Simulation summary

V$_4$C$_3$ (R$\bar{3}$m, No. 166) by PBEsol => heat of formation -0.57 eV atom⁻¹
SrCa$_2$N$_2$ (P$\bar{3}$m1, No. 164) by PBEsol+D3 (remark: doubtful: it includes the strain energy of another functional's geometry) => heat of formation -1.09 eV atom⁻¹
Ru$_2$PN$_3$ (Pm, No. 6) by PBEsol => heat of formation 0.08 eV atom⁻¹
ordered FrZn$_{0.5}$Cd$_{0.5}$Sb$_{0.5}$As$_{0.5}$ (Cm, No. 8) by r2SCAN => heat of formation -0.45 eV atom⁻¹
Hf$_3$GaN$_2$ (P6$_3$/mmc, No. 194) by PBEsol => heat of formation -1.43 eV atom⁻¹
WVS4 (Pmma) by r2SCAN (remark: doubtful: it includes the strain energy of another functional's geometry) => heat of formation -0.93 eV atom⁻¹
ordered Sn$_{0.5}$Si$_{0.25}$Ge$_{0.25}$O$_2$ (C2, No. 5) by rSCAN (remark: doubtful: it includes the strain energy of another functional's geometry) => heat of formation -1.90 eV atom⁻¹
La$_6$PtSe$_5$ (C2/m, No. 12) by PET-OMat-S (machine-learned potential) => heat of formation -1.85 eV atom⁻¹
Pb$_8$Te (I4/mmm, No. 139) by r²SCAN+SOC (remark: doubtful: it includes the strain energy of another functional's geometry) => heat of formation -0.01 eV atom⁻¹
AuGaS$_2$ (Cc, No. 9) by HSE06 => heat of formation -0.51 eV atom⁻¹
Pd$_3$Te (I$\bar{4}$, No. 82) by PBEsol => heat of formation -0.24 eV atom⁻¹
Sc$_6$Sb$_2$P (P$\bar{6}$2m, No. 189) by PET-OMat-S (machine-learned potential) => heat of formation -0.87 eV atom⁻¹
CoPd$_5$HfGe$_4$ (Amm2, No. 38) by r2SCAN => heat of formation -0.45 eV atom⁻¹
KAgHfS$_3$ (Cmcm, No. 63) by PET-OMat-S (machine-learned potential) => heat of formation -1.15 eV atom⁻¹
BaAuIn$_2$Ge (I4mm, No. 107) by HSE06 (remark: doubtful: it includes the strain energy of another functional's geometry) => heat of formation -0.55 eV atom⁻¹
Hf$_3$Mn$_3$GaSb$_2$ (P$\bar{6}$2m, No. 189) by rev-vdW-DF2 (remark: doubtful: it includes the strain energy of another functional's geometry) => heat of formation 0.00 eV atom⁻¹
BaIn$_4$Ge$_2$ (P4$_2$/mnm, No. 136) by PBEsol => heat of formation -0.22 eV atom⁻¹
MgIn3Ga2O8 (Imm2) by r2SCAN => heat of formation -1.98 eV atom⁻¹
FeNiZn$_2$ (P4/mmm, No. 123) by r2SCAN => heat of formation -0.11 eV atom⁻¹
SrSeO3 (P21/m) by LDA (remark: doubtful: it includes the strain energy of another functional's geometry) => heat of formation -2.22 eV atom⁻¹; vs experimental value: SrSeO3 (phase not stated): formation enthalpy -250.4 kcal/mol, or -2.172 eV/atom (298 K)
ordered Cd$_{0.5}$Hg$_{0.5}$In$_4$Sb$_4$Se (Cm, No. 8) by PBEsol => heat of formation -0.12 eV atom⁻¹
ordered Hf$_2$Fe$_2$IrRhAl$_{1.5}$In$_{0.5}$ (Fmm2, No. 42) by TPSS (remark: doubtful: it includes the strain energy of another functional's geometry) => heat of formation -0.67 eV atom⁻¹
NbW2Rh3Al6 (Cmmm) by r2SCAN => heat of formation -0.58 eV atom⁻¹
Ti4Ta3MoC6 (P1) by HSE06 => heat of formation -0.84 eV atom⁻¹